Simulation summary

Within DFT-r2SCAN, an interstitial oxygen atom at the commensurate interface between tetragonal WSi$_2$(110) and the Ta-terminated (0001) surface of WC-type TaN (one solute atom per 0.71 nm², matched at 4:9 surface cells, rotated by 0.2°, TaN strained by 3.1% and 2.3%) (remark: not checked against measurements; an idealized interface, with no sites tried inside the TaN; the host has moments that may be an artifact; the conductor would break within itself first) is found to have an E$_{seg}$^FS, interstitial solute from bulk WSi$_2$ to the TaN fracture surface (negative = bound) of -7.27 eV.
Within ωB97M-V/C-PCM//B3LYP-D4, the aqueous oxidation of the Ge-Si bond of GeH-Si at a corner of a ten-atom cage cut from silicon and capped with H, as on a (111) face, with Si elsewhere (a cluster model of SiGe) by H2O2 (3 further explicit waters, etchant at 1 mol/L, multistep oxidation) (remark: this method missed its lab check; the change with temperature is unreliable; ωB97M-V's barriers for Ge and SiGe are far above those from measured etch rates) is found to have a log10 of the per-bond transition state theory rate in s⁻¹ at 80 °C in 1 M etchant of -9.1.